Calculated properties

Task: estimate the r2SCAN meta-GGA result for the (101) face of tetragonal NiPt4V5 in P4/mmm (slab thickness = 10.5 Å).
Answer: surface energy σ 2.8 J m-2

Task: estimate the N12 result for the (010) surface of PdAu4Al in Amm2 (4.0 Å film) (remark: doubtful: it includes the strain energy of another functional's geometry).
Answer: surface energy σ 1.2 J m-2

Q: What does r2SCAN meta-GGA give for the (110) face of monoclinic Pt4La3Ge2 in C2/m (slab thickness = 8.0 Å)?
A: The surface energy σ is 1.3 J m-2.

Q: What does optB88-vdW give for the (010) face of monoclinic Ti3Se4 in C2/m (slab thickness = 8.7 Å) (remark: doubtful: it includes the strain energy of another functional's geometry)?
A: The surface energy σ is 0.9 J m-2.

Q: What does DFT-LDA give for the (110) face of orthorhombic InNi2Zr2 in Cmmm (slab thickness = 3.8 Å) (remark: doubtful: it includes the strain energy of another functional's geometry)?
A: The surface energy σ is 2.1 J m-2.

Task: estimate the HSE12 result for the (001) face of triclinic CuMn2As2O8 in P-1 (slab thickness = 6.2 Å) (remark: doubtful: it includes the strain energy of another functional's geometry).
Answer: surface energy σ 0.3 J m-2

Task: estimate the PET-OMat-S (machine-learned potential) result for the (001) surface of Ti3VO8 in Immm (9.7 Å film).
Answer: surface energy σ 0.5 J m-2

Q: What does vdW-DF-C09 give for the (100) face of tetragonal Nb2HfSi2 in P4/mbm (slab thickness = 10.2 Å) (remark: doubtful: it includes the strain energy of another functional's geometry)?
A: The surface energy σ is 3.1 J m-2.

Q: What does HSE06 hybrid DFT give for the (111) face of cubic Sc6Si2C in Fm-3m (slab thickness = 5.0 Å) (remark: doubtful: it includes the strain energy of another functional's geometry)?
A: The surface energy σ is 1.2 J m-2.

Q: What does MACE-MPA-0 (machine-learned potential) give for the (10-10) face of trigonal In2Ti6O in P-3m1 (slab thickness = 20.3 Å)?
A: The surface energy σ is 1.4 J m-2.

Task: estimate the PET-OMat-S (machine-learned potential) result for the (11-20) surface of Co2AuCuSn4 in P-3m1 (10.1 Å film).
Answer: surface energy σ 1.0 J m-2

Task: estimate the r2SCAN meta-GGA result for the (010) surface of Li3SbO4 in P2/c (12.2 Å film).
Answer: surface energy σ 2.2 J m-2

Task: estimate the HSE06 hybrid DFT result for the (010) face of monoclinic Al2GaCa2 in C2/m (slab thickness = 8.9 Å) (remark: doubtful: it includes the strain energy of another functional's geometry).
Answer: surface energy σ 0.9 J m-2

Q: What does DFT-LDA give for the (110) face of orthorhombic PbKF2Br in Cmcm (slab thickness = 10.8 Å) (remark: doubtful: it includes the strain energy of another functional's geometry)?
A: The surface energy σ is 0.3 J m-2.

Q: What does DFT (PBEsol) give for the (110) face of orthorhombic AlInAsSb in Pmn21 (slab thickness = 7.5 Å)?
A: The surface energy σ is 0.5 J m-2.

Q: What does PET-OMat-S (machine-learned potential) give for the (10-10) face of trigonal Sn2Cu3Ni6Sb in P-3m1 (slab thickness = 10.8 Å)?
A: The surface energy σ is 1.3 J m-2.

Task: estimate the r2SCAN meta-GGA result for the (001) surface of La2GaN3 in C2/c (5.9 Å film).
Answer: surface energy σ 1.4 J m-2

Q: What does r2SCAN meta-GGA give for the (10-11) surface of AlB2-type MgB2 in P6/mmm (6.3 Å film)?
A: The surface energy σ is 2.0 J m-2.

Q: What does r²SCAN+D3(BJ)+SOC give for the (100) face of tetragonal AlAg in P4/nmm (slab thickness = 4.3 Å) (remark: doubtful: it includes the strain energy of another functional's geometry)?
A: The surface energy σ is 1.4 J m-2.

Task: estimate the BLYP result for the (10-10) surface of Sr3AuIn3Ge2 in P-62m (19.6 Å film) (remark: doubtful: it includes the strain energy of another functional's geometry).
Answer: surface energy σ 0.5 J m-2

Q: What does SevenNet-l3i5 (machine-learned potential) give for the (11-20) face of rhombohedral CuGdO2 in R-3m (slab thickness = 3.6 Å)?
A: The surface energy σ is 0.7 J m-2.

Q: What does DFT (PBEsol) give for the (100) surface of Ta3Mo in C2/m (4.6 Å film)?
A: The surface energy σ is 2.8 J m-2.

Task: estimate the HISS result for the (010) face of orthorhombic Al6Co5Fe in Cmmm (slab thickness = 12.0 Å) (remark: doubtful: it includes the strain energy of another functional's geometry).
Answer: surface energy σ 2.9 J m-2

Q: What does DFT (PBEsol) give for the (110) face of orthorhombic Zn3AuCa in Cmcm (slab thickness = 20.5 Å)?
A: The surface energy σ is 0.9 J m-2.